[r²SCAN] Si2Te3 (space group #5), (001) face: depth of the valence band maximum below the vacuum level in semilocal DFT = 5.28 eV, electron affinity (semilocal DFT) = 3.82 eV